DFT results

1. amorphous InGaZnO4 (cooled at 270 K/ps), O atom (bonded to 1 In, 1 Ga and 1 Zn; 3.05 Å from the defect) at an O vacancy (charge 0; the missing O was bonded to 2 In and 2 Zn; nearest metals Zn at 1.5 Å, Zn at 1.9 Å, In at 1.9 Å, In at 2.4 Å and Ga at 3.5 Å): DFT (r2SCAN) (remark: such values missed their lab check; a learned potential made the glass) oxygen-17 quadrupolar coupling C_Q 4.87 MHz, EFG asymmetry parameter η 0.74